DFT results

With r2SCAN, we obtain for SrV4S7 (P2_1/c) a density of states at the Fermi energy of 0.26 per eV per atom. With r2SCAN+rVV10, we obtain for HfVTe4 (P2/m) a product of resistivity and electron mean free path along the least favourable axis of 126 ×10⁻¹⁶ Ω m² and a spin polarization of the current of -49 %. With r2SCAN, we obtain for Sc4MgGa3 (R-3m) an ε1 at 633 nm of 0.90 and an imaginary permittivity ε″ at 633 nm of 28. With r2SCAN, we obtain for ScHfPtCu (F-43m) an ε1 at 633 nm of -3.9 and an imaginary permittivity ε″ at 633 nm of 6.8. Calculations on NaAlH3BP2O10 (C2/c) with r2SCAN yield a B/G of 1.35, a longitudinal sound velocity of 7.20 km/s, a S-wave velocity VS of 4.40 km/s, a Debye-averaged speed of sound of 4.86 km/s, a ΘD of 689 K and a minimum lattice contribution to the thermal conductivity of 2.0 W m⁻¹ K⁻¹. With r2SCAN, we obtain for Ti6CoCu (I4/mmm) a bulk modulus B of 128 GPa. With r2SCAN, we obtain for Ag2SnBi (P4/mmm) a reflectivity (450 nm) of 63 %, a reflectivity (550 nm) of 73 %, a reflectivity (633 nm) of 74 % and a reflectivity (650 nm) of 74 %. With r2SCAN, we obtain for ScCuB4 (Pbam) an ε2^inter(0.5 eV) of 55, an ε2^inter(0.75 eV) of 26, an ε2^inter(1 eV) of 15, an ε2^inter(1.25 eV) of 13, an ε2^inter(1.5 eV) of 14 and an ε2^inter(2 eV) of 12.